{"compound": "barium palladium antimonide Ba3PdSb2", "space_group": "Pnma, #62", "system": "Sb vacancy", "method": "the study of a defect in HSE06 (with r²SCAN+rVV10's lattice and size correction)", "ΔE between deepest V_Sb level and nearest band edge (HSE06) [eV]": 0.29}